Computed values

When a Fe_Cd center in chalcopyrite cadmium silicon arsenide (1 in every 8 substituted) is calculated with r2SCAN, the lattice parameter a is 5.890 Å, the unit-cell edge length c is 10.90 Å, the average bond length at the dopant site (4 nearest neighbors) is 2.498 Å and the volumetric strain based on volume per atom is -1.381 %.
We ran optB86b-vdW on a Br_Te center (site 3 of 4) in trigonal GeBi4Te7 [No. 164] (1 in every 21 substituted) (remark: doubtful: it includes the strain energy of another functional's geometry) and found that its ΔE_sub is -0.35 eV.
When a (11-20) slab of rhombohedral Pt2Cu3Al2 [No. 160] (4.1 Å thick film) is calculated with HSE06, the calculated energy gap is 0.00 eV.
When a (101) slab of tetragonal BaAl2Te4 [No. 125] (7.8 Å thick film) is calculated with HISS, the calculated energy gap is 2.92 eV.
We ran r2SCAN on monoclinic In3Ga2Sn2 [No. 12] and found that its lattice parameter a is 10.24 Å, its lattice constant b is 5.214 Å, its unit-cell edge length c is 6.432 Å, its crystal density is 6.999 g/cm^3, its average nearest-neighbour interatomic distance is 2.888 Å and its angle between the a and c axes of the conventional cell is 94.36 deg.
We ran mBEEF on a Mo_Nb center (6-fold site) in tetragonal Nb3B2 [No. 127] (1 in every 18 substituted) (remark: doubtful: it includes the strain energy of another functional's geometry) and found that its ΔE_sub is 0.42 eV.
We ran r2SCAN on a Sc_Al center (site 1 of 2) in D022 titanium trialuminide (1 in every 27 substituted) and found that its DOS within ~0.4 eV of EF is 0.473 states/eV per atom.
We ran MN15-L on a neutral Ti-on-Ga antisite in Ti4GaSiC2 [P-6m2] (32-atom cell) and found that its DOS within ~0.4 eV of EF is 0.444 states/eV per atom.
We ran r²SCAN+rVV10+SOC on a sheet of Ge2SnF8 [C2/m] (1 layer) and found that its cleavage energy is 0.23 J m⁻².
We ran TASK on a two-dimensional (2D) nanosheet of tungsten dichloride dioxide (WO2Cl2) and found that its E_vac − E_VBM is 8.65 eV.
We ran WC on BiGaO2S [P4mm] and found that its calculated largest energy gap near the Fermi level is 1.213 eV and its calculated occupied-unoccupied gap is 1.213 eV.
We ran PBEsol on a Zn_Zr^{0} center in trigonal Hf3Zr3ZnBi2 [No. 157] (27-atom supercell) and found that its DOS within ~0.4 eV of EF is 0.664 states/eV per atom.
When the (001) surface of Fe5Co6Ga [Immm] (6.0 Å film) is calculated with PBEsol, the calculated energy gap is 0.00 eV.
We ran rev-vdW-DF2 on Nb2AlC MAX phase and found that its DOS within ~0.4 eV of EF is 0.369 states/eV per atom.
We ran r2SCAN on a Vac_Zn^{0} center in tetragonal MoPd6Zn [No. 123] (32-atom supercell) and found that its average outward displacement of the defect's nearest neighbors is 0.000 Å and its greatest distance moved by any host atom is 0.053 Å.
We ran r2SCAN on a (100) slab of orthorhombic silver indium selenide (11.0 Å thick film) and found that its E_vac − E_VBM is 5.80 eV.